hydroxylated α-Al2O3(0001) surface with 15.3 bridging OH groups per nm², Zn atom (bonded to 2 C, and to O of the surface) of intact adsorbed ZnMe2, surface concentration Γ = 0.73 nm⁻² by r²SCAN+rVV10 → shortest Zn–C bond 1.96 Å, max. Zn-C bond distance 1.98 Å, adsorbate–surface Zn–O bond length 2.17 Å, vertical distance above the highest heavy atom of the adsorbate-free surface 2.2 Å